Computed values

Compound & Symmetry & System & Method & Remark & Result \\
\hline
Ca5InGa2 & I4/mcm & Zn substituting for Ga, 25% Zn & r2SCAN+D3(BJ) & - & density of electronic states g(E) within roughly 0.4 eV on either side of the Fermi level 0.755 states/eV per atom \\
PbSn5SeS5 & P1, #1 & - & DFT (LDA) & doubtful: it includes the strain energy of another functional's geometry & formation energy per atom -0.52 eV per atom \\
BaB2SnO6 & R-3 & In substituting for Sn, 1 in 4 & DFT-r2SCAN & - & a 5.066 Å; cell length c 17.66 Å; ⟨dNN⟩ (dopant site, 6-fold coordination) 2.145 Å; ΔV/V (per-atom volumes) 1.181 % \\
(10-11)-oriented intermetallic AgCu8 surface & R-3, #148 & 15.1 Å thick layer & DFT-r2SCAN & - & ⟨dNN⟩ 2.494 Å; slab thickness between the outermost nuclei 14.38 Å; closest atom–atom distance 2.391 Å \\
intermetallic VPt3 & Pm-3m, #221 & Al_Pt center, sublattice concentration 1/24 & DFT-r2SCAN & - & density of electronic states g(E) within roughly 0.4 eV on either side of the Fermi level 0.790 states/eV per atom; degree of spin polarisation around EF 66.68 %; total magnetization of the cell 12.57 Bohr magnetons; highest spin moment of any atom 1.873 Bohr magnetons \\
HfNb2WC3 (hafnium niobium tungsten carbide) & R3m, #160 & Zr_Nb center (3-fold site), sublattice concentration 1/14 & DFT-r2SCAN & - & a 3.160 Å; cell length c 30.48 Å; ⟨dNN⟩ (dopant site, 3-fold coordination) 2.257 Å; ΔV/V (per-atom volumes) 0.665 % \\
intermetallic Sc2PdZn5 & P2_1/m, #11 & Hf_Sc center (10-fold site), sublattice concentration 1/8 & SCAN+rVV10 & doubtful: it includes the strain energy of another functional's geometry & energy of substitution 0.53 eV \\
In3Ga3S2Te4 & Cm & sheet, 2 layers & MS-PBEl & - & E_vac − E_VBM 5.28 eV \\
(001)-oriented intermetallic MnIr4 surface & I4/m, #87 & 7.6 Å thick layer & HSEsol & not the ground state; doubtful: it includes the strain energy of another functional's geometry & surface energy per unit area 3.19 J m⁻² \\
intermetallic Y2NiIn & P4/mmm, #123 & - & MGGAC & - & calculated electronic band gap 0.00 eV \\
CsScMnBr6 (cesium scandium manganese bromide) & P312, #149 & - & DFT-HSE06 & - & magnetization M 0.56 μB per atom \\
Hg5ZnS6 (mercury zinc sulfide) & P3m1, #156 & Hg_i⁰ center, 36-atom cell, chemical potentials of the pure elements & BEEF-vdW & doubtful: it includes the strain energy of another functional's geometry & E_form 2.00 eV \\
LaCrOSe2 & C2/m, #12 & - & PBEsol+DMFT & - & largest paramagnetic-state d-shell local moment at long times 3.343 Bohr magnetons; largest instantaneous d-shell magnetic moment 3.549 Bohr magnetons \\
intermetallic LiNbFeSn & F-43m, #216 & - & DFT-PBEsol & - & elastic stiffness coefficient c44 83.64 GPa; VRH Poisson's ratio 0.280; longitudinal wave velocity of the polycrystalline aggregate 5.722 km/s; speed of sound (shear waves, polycrystal) 3.162 km/s; θD^el 434.4 K \\
intermetallic Ta5Nb2Ni6 & - & film with its surfaces parallel to the (10-11) planes, ~8 Å thick, indexed on the ordered crystal's axes & DFT-PBEsol & - & a 4.866 Å; lattice parameter b 18.02 Å; ⟨dNN⟩ 2.504 Å; vertical distance between the top and bottom atoms 7.540 Å \\
CoSb2F12 & P-1, #2 & - & rVV10 & - & magnetization M 0.20 μB per atom \\